compound	symmetry	functional	result	experiment
CoMoO5P	C2/c	r²SCAN	density 4.73 g/cm³; energy above competing phases 76 meV/atom; cohesive energy 5.40 eV/atom	-
Mg2Cu2S3	R-3m	r²SCAN	density 4.03 g/cm³; energy above competing phases 45 meV/atom; cohesive energy 3.87 eV/atom	-
tetragonal rutile vanadium dioxide	-	r²SCAN	density 4.72 g/cm³; cohesive energy 6.08 eV/atom; states at Fermi level 0.43 per eV per atom	density = 4.65 g/cm³ (tetragonal, theoretical density); VO2 (P21/c): cohesive energy = 5.96 eV per atom (heats of formation)
NaB2F7	Pnn2	PBE	density 1.60 g/cm³; cohesive energy 5.06 eV/atom	-
OsWB4	Pmmn	r²SCAN	density 12.55 g/cm³; cohesive energy 7.16 eV/atom; states at Fermi level 0.17 per eV per atom	-
Ru5U2B4	Pbam	r²SCAN	density 12.29 g/cm³; energy above competing phases 177 meV/atom; cohesive energy 6.47 eV/atom; states at Fermi level 0.66 per eV per atom	-
Ir2ThC	P6222	r²SCAN	density 15.79 g/cm³; energy above competing phases 194 meV/atom; cohesive energy 7.41 eV/atom; states at Fermi level 0.29 per eV per atom	-
Fe8Si3O16	Pm	r2SCAN+U	density 4.69 g/cm³	-
LiNiZnSi	F-43m	r²SCAN	density 5.70 g/cm³; energy above competing phases 57 meV/atom; cohesive energy 3.41 eV/atom; states at Fermi level 0.25 per eV per atom	-
Li4Ir3Au9	I4/mmm	r²SCAN	density 15.63 g/cm³; energy above competing phases 163 meV/atom; cohesive energy 3.82 eV/atom; states at Fermi level 0.40 per eV per atom	-
ZnBa2O3	Cmcm	r²SCAN	density 5.92 g/cm³; cohesive energy 4.75 eV/atom	-
sulfur dibromide (SBr2)	I-42d	rev-vdW-DF2	density 3.58 g/cm³	-